Relaxed structures from a DFT study of O on N's site next to Sc on Al's site in AlN (P63mc)

They can include metastable forms, forms that only their symmetry keeps from distorting, and reference structures, such as a clean host or a free molecule. Many lattices were held, and may come from another functional. Learned potentials proposed many of the starting structures, and made any amorphous part.

A supercell with the defect (79 Al, 79 N, 1 O and 1 Sc atoms, charge -1), relaxed in r2SCAN:
160
Lattice="-12.4285 0 0 6.2142 -5.3817 9.9579 -1.5536 13.4542 0" pbc="T T T"
Al -12.429 1.79 0.005
Al -9.319 1.784 0.01
Al -4.648 4.494 0.01
Al -1.527 4.521 0.015
Al -6.199 7.173 0.006
Al -3.076 7.171 0
Al -10.899 9.827 0.02
Al -1.537 9.846 0.002
Al -12.433 12.545 0.01
N -10.881 4.332 1.836
N -9.199 7.253 1.84
N -10.878 -0.904 1.91
N -7.764 -0.905 1.899
N -4.655 -0.893 1.89
N -1.563 -0.904 1.894
N -9.312 1.768 1.905
N -6.21 1.795 1.898
N -3.106 1.796 1.896
N -0.013 1.766 1.902
N -7.771 4.486 1.898
N -4.657 4.489 1.909
N -1.546 4.504 1.929
N -6.193 7.176 1.901
N -3.107 7.175 1.908
N -10.891 9.852 1.934
N -7.753 9.888 1.896
N -4.653 9.863 1.901
N -1.557 9.874 1.911
Sc -10.989 6.34 2.302
Al -10.876 0.891 2.492
Al -7.76 0.888 2.484
Al -4.657 0.897 2.479
Al -1.562 0.885 2.485
Al -9.32 3.566 2.486
Al -6.216 3.591 2.485
Al -3.107 3.584 2.495
Al -0.007 3.553 2.498
Al -7.752 6.287 2.49
Al -4.664 6.283 2.501
Al -9.298 8.992 2.498
Al -6.212 8.97 2.484
Al -3.103 8.967 2.507
Al -10.871 11.664 2.5
Al -7.759 11.667 2.482
Al -4.663 11.655 2.483
Al -1.566 11.67 2.497
Al -1.65 6.26 2.631
Al -0.034 9.074 2.64
O -0.271 7.34 2.926
N -9.308 -1.764 4.396
N -6.213 -1.795 4.38
N -3.106 -1.798 4.383
N -0.016 -1.767 4.397
N -7.762 0.904 4.381
N -4.661 0.888 4.378
N -1.557 0.898 4.383
N 1.553 0.897 4.389
N -9.329 3.585 4.383
N -6.221 3.593 4.383
N -3.126 3.567 4.387
N -0.011 3.58 4.399
N -7.777 6.287 4.389
N -4.692 6.285 4.397
N -9.323 8.982 4.402
N -6.216 8.97 4.388
N -3.104 8.967 4.412
N -1.69 6.198 4.537
N 1.554 6.274 4.504
N 0.003 9.133 4.544
Al -0.056 7.209 4.863
Al -7.757 -0.885 4.973
Al -4.662 -0.907 4.964
Al -1.563 -0.887 4.981
Al 1.555 -0.894 4.986
Al -9.322 1.798 4.97
Al -6.211 1.799 4.963
Al -3.111 1.787 4.967
Al 0.001 1.79 4.982
Al -1.578 4.441 5.032
Al -7.783 4.491 4.968
Al -4.665 4.488 4.973
Al 1.547 4.495 4.994
Al -9.341 7.175 4.995
Al -6.235 7.176 4.988
Al -3.16 7.172 5.045
Al -7.767 9.867 4.981
Al -4.665 9.864 4.982
Al -1.579 9.913 5.045
Al 1.58 9.915 5.04
N -6.209 -3.591 6.879
N -3.114 -3.593 6.88
N -0.028 -3.567 6.93
N 3.13 -3.566 6.93
N -7.76 -0.896 6.863
N -4.659 -0.918 6.851
N -1.556 -0.895 6.877
N 1.559 -0.897 6.889
N -6.201 1.79 6.854
N -3.093 1.798 6.855
N 0.008 1.785 6.879
N 3.109 1.797 6.863
N -7.777 4.485 6.863
N -4.66 4.486 6.866
N -1.553 4.458 6.919
N 1.549 4.466 6.899
N -9.313 7.185 6.9
N -6.223 7.171 6.89
N -3.141 7.184 6.931
N -0.026 7.192 6.857
Al -7.762 0.9 7.44
Al -4.637 0.88 7.419
Al -6.218 3.588 7.441
Al -1.555 6.281 7.447
Al 1.53 6.288 7.42
Al -0.003 8.972 7.448
Al -6.217 -1.797 7.458
Al -3.105 -1.799 7.462
Al -0.001 -1.778 7.49
Al 3.122 -1.776 7.494
Al -1.548 0.898 7.463
Al 1.565 0.9 7.473
Al -3.116 3.585 7.471
Al 0.004 3.576 7.485
Al 3.107 3.586 7.471
Al -7.776 6.272 7.477
Al -4.678 6.266 7.496
Al -6.217 8.964 7.475
Al -3.121 8.973 7.499
Al 3.116 8.969 7.487
N -4.567 0.84 9.278
N 4.655 0.895 9.311
N -6.219 3.594 9.315
N 1.549 6.276 9.35
N -4.66 -4.493 9.377
N -1.554 -4.492 9.39
N 1.558 -4.478 9.364
N 4.665 -4.49 9.381
N -6.223 -1.806 9.35
N -3.085 -1.819 9.353
N 0.01 -1.784 9.385
N 3.125 -1.777 9.393
N -1.523 0.893 9.353
N 1.571 0.903 9.373
N -3.113 3.598 9.36
N 0.004 3.583 9.382
N 3.114 3.584 9.374
N -7.769 6.267 9.378
N -4.67 6.257 9.395
N -1.553 6.278 9.362
Al -4.653 -0.933 9.915
Al -6.151 1.754 9.92
Al -3.075 1.803 9.919
Al 0.001 7.177 9.939
Al 3.1 7.165 9.948
Al 0.005 -3.587 9.953
Al 3.112 -3.582 9.95
Al -1.553 -0.894 9.956
Al -1.554 4.487 9.951
Al 1.56 4.486 9.951
Al -3.108 7.161 9.955
